{"formula": "InLaPt", "sg": "P-62m, No. 189", "case": "(10-10) surface plane, 6.6-Å-thick slab", "xc": "PBEsol", "surface formation energy [J/m²]": 1.2}
{"formula": "Bi2GeSe2Te2", "sg": "R-3m, No. 166", "case": "(10-11) surface plane, 10.7-Å-thick slab", "xc": "r²SCAN", "electron affinity (EA) [eV]": 4.6}
{"formula": "WNbSi4", "sg": "I41/amd", "case": "(001) surface, 4.0 Å film", "xc": "PBEsol", "E_vac − E_F [eV]": 4.4}
{"formula": "AlO4ScZn", "sg": "R3m, No. 160", "case": "V_Al^{0} defect, 28-atom host supercell, chemical potentials taken from the elemental phases", "xc": "PET-OMat-S (machine-learned potential)", "formation enthalpy [eV]": 11.2}
{"formula": "NiAs-type IrSn", "sg": "P63/mmc", "case": "(11-20) surface, 6.1 Å film", "xc": "PBEsol", "remark": "doubtful: it includes the strain energy of another functional's geometry", "surface formation energy [J/m²]": 1.6}
{"formula": "4H-carborundum", "case": "Sb_Si defect (site 2 of 2), substituted fraction x = 1/16", "xc": "PBE", "lattice parameter a [Å]": 3.128, "c-axis length [Å]": 10.21, "mean distance between the dopant and its 4 nearest neighbours [Å]": 2.079, "change in cell volume per atom [%]": 3.095}
{"formula": "CuHf2Pt", "sg": "P4/mmm, No. 123", "case": "(110) surface plane, 9.4-Å-thick slab", "xc": "PBE", "E_vac − E_F [eV]": 4.0}
{"formula": "delta-Pd2Al3", "sg": "P-3m1", "xc": "PBEsol", "electronic density of states near the Fermi level (within about 0.4 eV) [states/eV per atom]": 0.242}
{"formula": "ordered AlSb0.25As0.75", "sg": "P-43m, No. 215", "xc": "PET-OMAD-S (machine-learned potential)", "average volume per atom [Å³/atom]": 24}
{"formula": "D019 Ti3Sn", "sg": "P63/mmc", "case": "(0001) surface, 4.7 Å film", "xc": "PBEsol", "electronic density of states near the Fermi level (within about 0.2 eV) [states/eV per atom]": 1.959}
{"formula": "BiSb3SeTe5", "sg": "Cm, No. 8", "case": "two-dimensional (2D) nanosheet, 2-layer slab", "xc": "HSE06", "ionisation energy [eV]": 4.9}
{"formula": "copper monochloride (CuCl)", "sg": "P4_2/ncm, No. 138", "case": "two-dimensional (2D) nanosheet, 2-layer slab", "xc": "HSE06", "calculated band gap E_g [eV]": 3.9, "measured": "bulk CuCl (phase not stated): band gap = 3.4 eV (4.2 K, direct)"}
{"formula": "HfO6SnSr2", "sg": "I4/m, No. 87", "case": "V_Sr^{0} defect, 30-atom host supercell, chemical potentials taken from the elemental phases", "xc": "MACE-MPA-0+D3(BJ) (machine-learned potential)", "formation enthalpy [eV]": 8.8}
{"formula": "Hf2P3I3", "sg": "Pm", "case": "Se substituting for I (next to 4 Hf), 8.33% Se", "xc": "PBE+D3(BJ)", "lattice parameter a [Å]": 5.676, "b-axis length [Å]": 3.800, "c-axis length [Å]": 9.210, "mean distance between the dopant and its 4 nearest neighbours [Å]": 2.915, "change in cell volume per atom [%]": -2.248}
{"formula": "ordered Ga0.5Al0.5Bi", "sg": "P1, No. 1", "case": "P_Bi defect (site 6 of 6), substituted fraction x = 1/12", "xc": "PBE", "energy of substitution [eV]": -0.7}
{"formula": "AlAsGaSb", "sg": "R3m, No. 160", "case": "(11-20) surface plane, 6.3-Å-thick slab", "xc": "PBEsol", "⟨d_NN⟩ [Å]": 2.500, "film thickness (nucleus to nucleus) [Å]": 4.887, "min. internuclear distance [Å]": 2.430}
{"formula": "Mg3O12Si4Zn", "sg": "C2, No. 5", "xc": "SevenNet-0 (machine-learned potential)", "average volume per atom [Å³/atom]": 14}
{"formula": "quaternary Heusler CoMnNiSn", "sg": "F-43m, No. 216", "xc": "PBE", "electronic density of states near the Fermi level (within about 0.4 eV) [states/eV per atom]": 0.692, "DOS spin polarization near E_F [%]": -32.16, "largest atomic spin magnetic moment [μ_B]": 3.445}
{"formula": "CuSn4", "sg": "Ccce, No. 68", "xc": "PBEsol", "average volume per atom [Å³/atom]": 23}
{"formula": "titanium(III) nitride (TiN)", "case": "(110) surface plane, 13.5-Å-thick slab", "xc": "PBEsol", "remark": "doubtful: it includes the strain energy of another functional's geometry", "surface formation energy [J/m²]": 3.0}
{"formula": "Mo3S8Ti", "sg": "P-6m2, No. 187", "xc": "rev-vdW-DF2", "electronic density of states near the Fermi level (within about 0.4 eV) [states/eV per atom]": 0.154}
{"formula": "scheelite-type barium tungsten oxide", "case": "(001) surface plane, 12.9-Å-thick slab", "xc": "HSE06@PBE", "electron affinity (EA) [eV]": 1.9}
{"formula": "t-hafnium(IV) oxide", "case": "(100) surface plane, 5.3-Å-thick slab", "xc": "PBEsol", "⟨d_NN⟩ [Å]": 2.088, "film thickness (nucleus to nucleus) [Å]": 3.663, "min. internuclear distance [Å]": 2.042}
{"formula": "2H-SnS2", "sg": "P-3m1", "case": "sheet, 4 layers", "xc": "rev-vdW-DF2", "energy of cleavage [J/m²]": 0.3}